{"compound": "Sc₃CoC₄", "space_group": "Immm", "method": "r2SCAN meta-GGA", "elastic constant (C11) [GPa]": 320, "elastic constant (C12) [GPa]": 114, "elastic constant (C13) [GPa]": 102, "elastic constant (C22) [GPa]": 372, "elastic constant (C23) [GPa]": 76.8, "elastic constant (C33) [GPa]": 366}
{"compound": "Hf₂FePdCu₂Al₂", "space_group": "P4̄m2", "method": "r2SCAN meta-GGA", "elastic constant (C11) [GPa]": 235, "elastic constant (C12) [GPa]": 88.4, "elastic constant (C13) [GPa]": 128, "elastic constant (C33) [GPa]": 199, "elastic constant (C44) [GPa]": 73.6, "elastic constant (C66) [GPa]": 37.8}
{"compound": "C₂₆H₄₂N₄", "space_group": "P1̄", "method": "r²SCAN+rVV10", "elastic constant (C24) [GPa]": 0.2, "elastic constant (C25) [GPa]": 0.3, "elastic constant (C26) [GPa]": 2.2, "elastic constant (C34) [GPa]": 3.1, "elastic constant (C35) [GPa]": -0.5, "elastic constant (C36) [GPa]": -0.5}
{"compound": "Y₂RhCuGa₄", "space_group": "Amm2", "method": "r2SCAN meta-GGA", "elastic constant (C11) [GPa]": 164, "elastic constant (C12) [GPa]": 101, "elastic constant (C13) [GPa]": 46.4, "elastic constant (C22) [GPa]": 178, "elastic constant (C23) [GPa]": 77.3, "elastic constant (C33) [GPa]": 155}
{"compound": "Ca2Ir3PdGe4", "space_group": "P-4m2", "method": "r2SCAN meta-GGA", "elastic constant (C11) [GPa]": 161, "elastic constant (C12) [GPa]": 105, "elastic constant (C13) [GPa]": 130, "elastic constant (C33) [GPa]": 185, "elastic constant (C44) [GPa]": 41.9, "elastic constant (C66) [GPa]": 27.9}
{"compound": "Ca₃LaAu₂", "space_group": "Pmc2₁", "method": "r2SCAN meta-GGA", "elastic constant (C11) [GPa]": 59.2, "elastic constant (C12) [GPa]": 28.5, "elastic constant (C13) [GPa]": 37.5, "elastic constant (C22) [GPa]": 34.1, "elastic constant (C23) [GPa]": 26.6, "elastic constant (C33) [GPa]": 48.3}
{"compound": "Ag₂MnSnTe₄", "space_group": "I4̄2m", "method": "r²SCAN+rVV10", "elastic constant (C11) [GPa]": 52.8, "elastic constant (C12) [GPa]": 39.9, "elastic constant (C13) [GPa]": 38.7, "elastic constant (C33) [GPa]": 55.4, "elastic constant (C44) [GPa]": 16.8, "elastic constant (C66) [GPa]": 18.0}
{"compound": "Ag₃AuO₂", "space_group": "R3̄m", "method": "r2SCAN meta-GGA", "elastic constant (C11) [GPa]": 99.7, "elastic constant (C12) [GPa]": 99.2, "elastic constant (C13) [GPa]": 70.3, "elastic constant (C33) [GPa]": 72.7, "elastic constant (C44) [GPa]": 3.9, "elastic constant (C14) [GPa]": -1.2}
{"compound": "C14H12BrNO", "space_group": "P-1", "method": "r²SCAN+rVV10", "elastic constant (C44) [GPa]": 3.5, "elastic constant (C55) [GPa]": 7.0, "elastic constant (C66) [GPa]": 5.1, "elastic constant (C14) [GPa]": 0.8, "elastic constant (C15) [GPa]": 0.3, "elastic constant (C16) [GPa]": 2.6}
{"compound": "Cs₂RbPaSe₄", "space_group": "P2/m", "method": "r²SCAN+rVV10", "elastic constant (C46) [GPa]": 4.7}
{"compound": "La₂Fe₂Si₂B", "space_group": "C2/m", "method": "r2SCAN meta-GGA", "elastic constant (C11) [GPa]": 179, "elastic constant (C12) [GPa]": 18.8, "elastic constant (C13) [GPa]": 32.3, "elastic constant (C22) [GPa]": 193, "elastic constant (C23) [GPa]": 53.4, "elastic constant (C33) [GPa]": 125}
{"compound": "BaGeO₃", "space_group": "P1̄", "method": "r2SCAN meta-GGA", "elastic constant (C45) [GPa]": 0.6, "elastic constant (C46) [GPa]": -2.7, "elastic constant (C56) [GPa]": 1.7}
{"compound": "Ba6Rh2PtAg", "space_group": "R3", "method": "r2SCAN meta-GGA", "elastic constant (C11) [GPa]": 36.8, "elastic constant (C12) [GPa]": 21.2, "elastic constant (C13) [GPa]": 19.8, "elastic constant (C33) [GPa]": 31.7, "elastic constant (C44) [GPa]": 10.3, "elastic constant (C14) [GPa]": -0.8}
{"compound": "Cu₇Ag", "space_group": "P4/mmm", "method": "r2SCAN meta-GGA", "elastic constant (C11) [GPa]": 224, "elastic constant (C12) [GPa]": 92.6, "elastic constant (C13) [GPa]": 140, "elastic constant (C33) [GPa]": 169, "elastic constant (C44) [GPa]": 81.7, "elastic constant (C66) [GPa]": 39.3}
{"compound": "Pt5Bi8I3", "space_group": "C2/m", "method": "r²SCAN+rVV10", "elastic constant (C46) [GPa]": 3.8}
{"compound": "SrMgGe2O6", "space_group": "C2/c", "method": "r2SCAN meta-GGA", "elastic constant (C11) [GPa]": 184, "elastic constant (C12) [GPa]": 74.9, "elastic constant (C13) [GPa]": 68.3, "elastic constant (C22) [GPa]": 164, "elastic constant (C23) [GPa]": 65.3, "elastic constant (C33) [GPa]": 197}
{"compound": "Co₂Fe₃Ti(PO₄)₆", "space_group": "R3", "method": "r²SCAN+U", "elastic constant (C11) [GPa]": 240, "elastic constant (C12) [GPa]": 120, "elastic constant (C13) [GPa]": 79.7, "elastic constant (C33) [GPa]": 178, "elastic constant (C44) [GPa]": 34.7, "elastic constant (C14) [GPa]": 4.8}
{"compound": "ordered Mg₀.₅Cd₀.₅Te₀.₂₅Se₀.₇₅", "space_group": "C2", "method": "r²SCAN+rVV10", "elastic constant (C11) [GPa]": 69.1, "elastic constant (C12) [GPa]": 43.2, "elastic constant (C13) [GPa]": 34.4, "elastic constant (C22) [GPa]": 59.9, "elastic constant (C23) [GPa]": 42.9, "elastic constant (C33) [GPa]": 68.5}
{"compound": "SrYAuTe₃", "space_group": "P2₁/m", "method": "r²SCAN+rVV10", "elastic constant (C46) [GPa]": 0.1}
{"compound": "Sr2Sn(Se4)(OH)6·6H2O", "space_group": "P-1", "method": "r²SCAN+rVV10", "elastic constant (C44) [GPa]": 6.7, "elastic constant (C55) [GPa]": 8.4, "elastic constant (C66) [GPa]": 24.1, "elastic constant (C14) [GPa]": 0.4, "elastic constant (C15) [GPa]": -0.4, "elastic constant (C16) [GPa]": 5.0}
{"compound": "Ti₄Au₃Al₂", "space_group": "C2/m", "method": "r2SCAN meta-GGA", "elastic constant (C46) [GPa]": -0.4}
{"compound": "Ba2Ru2As2N", "space_group": "C2/m", "method": "r2SCAN meta-GGA", "elastic constant (C44) [GPa]": 45.7, "elastic constant (C55) [GPa]": 33.7, "elastic constant (C66) [GPa]": 41.5, "elastic constant (C15) [GPa]": -1.1, "elastic constant (C25) [GPa]": 12.9, "elastic constant (C35) [GPa]": -6.4}
{"compound": "Sc₃Zr₂In₄", "space_group": "C2/m", "method": "r2SCAN meta-GGA", "elastic constant (C46) [GPa]": -23.5}
{"compound": "Ca₃Zn₃Al₈", "space_group": "Immm", "method": "r2SCAN meta-GGA", "elastic constant (C11) [GPa]": 116, "elastic constant (C12) [GPa]": 49.4, "elastic constant (C13) [GPa]": 33.7, "elastic constant (C22) [GPa]": 84.8, "elastic constant (C23) [GPa]": 40.6, "elastic constant (C33) [GPa]": 104}
{"compound": "Li2CoCl4", "space_group": "P2/m", "method": "r²SCAN+U", "elastic constant (C44) [GPa]": 15.5, "elastic constant (C55) [GPa]": 14.8, "elastic constant (C66) [GPa]": 17.7, "elastic constant (C15) [GPa]": 1.0, "elastic constant (C25) [GPa]": -3.9, "elastic constant (C35) [GPa]": -1.7}
{"compound": "C7H5AlCl2O2", "space_group": "P-1", "method": "r²SCAN+rVV10", "elastic constant (C45) [GPa]": -1.5, "elastic constant (C46) [GPa]": -0.3, "elastic constant (C56) [GPa]": 0.8}
{"compound": "Zr₃NiCu₂", "space_group": "Cmmm", "method": "r2SCAN meta-GGA", "elastic constant (C11) [GPa]": 181, "elastic constant (C12) [GPa]": 99.7, "elastic constant (C13) [GPa]": 111, "elastic constant (C22) [GPa]": 175, "elastic constant (C23) [GPa]": 107, "elastic constant (C33) [GPa]": 160}
{"compound": "Bi₃B₅O₁₂", "space_group": "Pnma", "method": "r²SCAN+rVV10", "elastic constant (C44) [GPa]": 34.0, "elastic constant (C55) [GPa]": 37.3, "elastic constant (C66) [GPa]": 20.5}
{"compound": "Rh₆Pt", "space_group": "C2/m", "method": "r2SCAN meta-GGA", "elastic constant (C11) [GPa]": 478, "elastic constant (C12) [GPa]": 205, "elastic constant (C13) [GPa]": 161, "elastic constant (C22) [GPa]": 440, "elastic constant (C23) [GPa]": 204, "elastic constant (C33) [GPa]": 479}
{"compound": "Al", "space_group": "I4/mmm", "method": "r2SCAN meta-GGA", "remark": "elastically unstable", "elastic constant (C11) [GPa]": 35.6, "elastic constant (C12) [GPa]": 128, "elastic constant (C13) [GPa]": 73.5, "elastic constant (C33) [GPa]": 144, "elastic constant (C44) [GPa]": 45.4, "elastic constant (C66) [GPa]": 52.1}
{"compound": "Cs3Mo6O2(PO4)2(P2O7)4", "space_group": "P-1", "method": "r²SCAN+U", "elastic constant (C24) [GPa]": 2.0, "elastic constant (C25) [GPa]": -2.6, "elastic constant (C26) [GPa]": 4.8, "elastic constant (C34) [GPa]": -14.1, "elastic constant (C35) [GPa]": -4.0, "elastic constant (C36) [GPa]": 4.1}
{"compound": "ScNiZn", "space_group": "Cmcm", "method": "r2SCAN meta-GGA", "elastic constant (C11) [GPa]": 190, "elastic constant (C12) [GPa]": 88.2, "elastic constant (C13) [GPa]": 90.6, "elastic constant (C22) [GPa]": 161, "elastic constant (C23) [GPa]": 75.7, "elastic constant (C33) [GPa]": 184}